DFT-HSE06 run on SiO2 on the (001) surface of Si0.75Ge0.25 constrained in plane to the silicon lattice, Ge atom (bonded to 4 Si at 2.41 to 2.70 Å; 2.1 Å from the defect's centre; 7.4 Å into the Si0.75Ge0.25 from the interface) at a Ge vacancy (charge -2; 6.3 Å into the Si0.75Ge0.25 from the interface) in a stack (remark: one small model of the interface; the alloy is an ordered stand-in) finished: intrinsic-atomic-orbital (IAO) charge of Ge (ground state) = -0.20 e
DFT-HSE06 run on HfO2/SiO2 gate stack on Si0.75Ge0.25(001) biaxially strained to Si, Ge atom (bonded to 2 Si at 2.35 Å, 1 P at 2.35 Å and 1 Ge at 2.45 Å; bonded to the added P; 1.8 Å into the Si0.75Ge0.25 from the Si0.75Ge0.25/SiO2 interface at the channel's lower face) at a Si dangling bond (backed by two Ge and one Si) with P in place of the Si (charge 0; 0.5 Å into the Si0.75Ge0.25 from the Si0.75Ge0.25/SiO2 interface at the channel's lower face) in a stack (remark: one small model of the interface; the alloy is an ordered stand-in) finished: intrinsic-atomic-orbital (IAO) charge of Ge (ground state) = -0.05 e